| Crystal | Symmetry | System | Theory | Remark | Result |
|---|---|---|---|---|---|
| Cs2CuAgCrTe4 | Cm | - | HSE06 | - | heat of formation -0.62 eV per atom |
| ScSeS | P-1 | - | HSE06 | - | volume per atom 21.4 Å³ per atom |
| Ca2LaTaO6 | C2/m | - | vdW-DF-C09 | doubtful: it includes the strain energy of another functional's geometry | heat of formation -3.39 eV per atom |
| intermetallic Pd<sub>2</sub>NiAu(1 1 0) slab | No. 123 | 3.9 Å thick | GAM | - | computed band gap E<sub>g</sub> 0.00 eV |
| Sn<sub>2</sub>InSbTe<sub>5</sub> | No. 36 | ultrathin sheet, layer count 1 | rVV10 | - | energy of cleavage 0.65 J m-2 |
| Pd<sub>3</sub>CuSe<sub>6</sub> (palladium copper selenide) | No. 146 | Ni replacing Pd (site 1 of 3), 1/12 substitution | BEEF-vdW | - | substitution energy 0.04 eV |
| Sc<sub>2</sub>AsS(11-20) slab | No. 166 | 5.6 Å thick | HSE06 | - | electronic density of states near the Fermi level (within about 0.2 eV) 0.246 states/eV per atom |
| MgNi<sub>2</sub>Si<sub>2</sub> (magnesium nickel silicide) | No. 139 | - | HSE12s | - | electronic density of states near the Fermi level (within about 0.2 eV) 0.390 states/eV per atom |
| MgScPt4Si2 | Amm2 | neutral Si vacancy (6-fold site), 24-atom cell, from the pure elements | PET-MAD-S 1.6 (machine-learned potential) | - | defect formation energy 2.43 eV |
| NpNi2Ge2 | I4/mmm | (100) surface, 4.0 Å film | PBEsol+SOC | not the ground state | net magnetic moment μ 0.70 μB/atom |
| intermetallic AgCu<sub>3</sub>Al<sub>2</sub>(11-20) slab | No. 156 | 6.9 Å thick | PBEsol | - | computed band gap E<sub>g</sub> 0.00 eV |
| GaSiO<sub>3</sub>(11-20) slab | No. 162 | 9.4 Å thick | PBEsol | - | CBM depth below vacuum 4.15 eV |